DFT results

## Ga6P3Sb2As (P1), In substituting for Ga (site 1 of 3), 1 in 18
r²SCAN results
energy of substitution: 0.34 eV

## Zn3Al5 (P2/m, #10), substitutional Sn on the Zn site (next to 8 Al and 4 Zn), sublattice concentration 1/12
r²SCAN results
remark: doubtful
energy of substitution: 1.01 eV

## WMo2SnTe8 (Pm, #6), substitutional As on the Te site (site 8 of 8), sublattice concentration 1/16
r2SCAN+D3(BJ) results
energy of substitution: 0.52 eV

## Pb3CdSe4 (R-3m, #166), substitutional Al on the Pb site (site 1 of 2), sublattice concentration 1/12
PET-OMat-S (machine-learned potential) results
energy of substitution: 0.24 eV